PBEsol predicts that Mn3Se4 (space group Fd-3m) (remark: not the ground state) has a largest spin moment on one atom of 3.678 μB, a Poisson's ratio (Hill average) of 0.339, a longitudinal speed of sound in a polycrystal of 3.917 km/s, a transverse speed of sound in a polycrystal of 1.935 km/s and an elastic Debye temperature of 241.8 K.
PET-OMat-S (machine-learned potential) gives SrPd3Au2 (space group P6/mmm) a bulk modulus of 99 GPa.